First-principles data

r²SCAN gives TiAuIn2 [P4/mmm] (-2.4% uniaxial strain along [001]) a softest optical mode frequency at q = 0 (negative if unstable) of 55.86 cm-1.